Calculated properties

1. gas-phase abstraction reaction of WOF4 with GeH3 to give WOF3 and GeH3F: ωB97X-D3(BJ) length of the reacting W–F bond in the first reactant 1.85 Å, Mayer bond index for the W-F bond that reacts in the first reactant 1.02, W partial charge in the first reactant (Hirshfeld scheme) 1.01 e
2. the gas-phase abstraction WOF4 + SiH3 → WOF3 + SiH3F: ωB97X-D3(BJ) length of the reacting W–F bond in the first reactant 1.85 Å, Mayer bond index for the W-F bond that reacts in the first reactant 1.02, W partial charge in the first reactant (Hirshfeld scheme) 1.01 e
3. vapor-phase SiHCl insertion into a bond of WOF4 producing WO(SiHClF)F3: ωB97X-D3(BJ) length of the reacting W–F bond in the first reactant 1.85 Å, Mayer bond index for the W-F bond that reacts in the first reactant 1.02, W partial charge in the first reactant (Hirshfeld scheme) 1.01 e
4. the transition state of the gas-phase protolysis WOF4 + CH3CH2OH → WO(CH3CH2O)F3 + HF, singlet path: ωB97X-D3(BJ) distance between the W and F atoms of the bond being broken 2.21 Å, Mayer bond order of the breaking W–F bond 0.39, distance between the H and O atoms of the bond being broken 1.20 Å, Mayer bond order of the breaking H–O bond 0.46, forming W–O bond length 2.01 Å, Mayer bond order (MBO) of the W–O bond being formed 0.74
5. gas-phase conversion of W(NH2)F5 to W(NH2)2F4 via protonolysis by NH3 with release of HF: ωB97X-D3(BJ) length of the reacting W–F bond in the first reactant 1.84 Å, Mayer bond index for the W-F bond that reacts in the first reactant 1.06, W partial charge in the first reactant (Hirshfeld scheme) 0.92 e, reacting H-N bond distance in reactant 2 1.01 Å, BO_Mayer(H–N) of the reacting bond in reactant 2 1.00
6. post-reaction complex for the gas-phase ligand metathesis WOF4 + AlI3 → WOF3I + AlFI2, 2S+1 = 1: ωB97X-V r(W–F) of the scissile bond 2.24 Å, MBO(W–F) for the bond broken during the reaction 0.27, r(Al–I) of the scissile bond 5.10 Å, MBO(Al–I) for the bond broken during the reaction 0.00, W–I distance (bond formed in the reaction) 2.59 Å, Mayer bond order (MBO) of the W–I bond created during the reaction 1.26
7. transition state for the gas-phase protolysis reaction WO(NH2)3F + NH3 → WO(NH2)4 + HF, singlet reaction channel: ωB97X-D3(BJ) distance between the W and F atoms of the bond being broken 2.92 Å, Mayer bond order of the breaking W–F bond 0.18, distance between the H and N atoms of the bond being broken 1.50 Å, Mayer bond order of the breaking H–N bond 0.27, forming W–N bond length 2.09 Å, Mayer bond order (MBO) of the W–N bond being formed 0.80
8. the gas-phase ligand exchange WF6 + Ga(CH3)3 → W(CH3)F5 + Ga(CH3)2F: ωB97X-D3(BJ) length of the reacting W–F bond in the first reactant 1.84 Å, Mayer bond index for the W-F bond that reacts in the first reactant 1.09, W partial charge in the first reactant (Hirshfeld scheme) 0.99 e, reacting Ga-C bond distance in reactant 2 1.97 Å, BO_Mayer(Ga–C) of the reacting bond in reactant 2 1.03, Ga Hirshfeld charge (reactant 2) 0.52 e